First-principles data

## cristobalite-type germanium dioxide [P4_12_12, no. 92], Ta-on-Ge substitution (Ta_Ge), on 1 of 8 sublattice sites
DFT-r2SCAN results
calculated width of the largest electronic gap close to E_F: 4.145 eV
calculated E_gap (HOMO-LUMO): 0.000 eV
lab value: undoped GeO2 (amorphous): optical gap 5.63 eV

## RbMnO6I [P312, no. 149], neutral Mn self-interstitial (Mn_i), simulation box of 27 atoms
PBEsol+DMFT results
largest paramagnetic-state d-shell local moment at long times: 4.858 μB
largest instantaneous d-electron local moment: 4.873 μB

## Mg2Ni3As(10-10) surface [P6_3/mmc, no. 194], 12.9 Å thick
DFT-r2SCAN results
N(E) within ~0.2 eV of E_F: 0.584 states/eV per atom

## ordered Cs0.5K0.5NaTe [P4mm, no. 99]
DD-PBE0 results
calculated width of the largest electronic gap close to E_F: 3.175 eV
calculated E_gap (HOMO-LUMO): 3.175 eV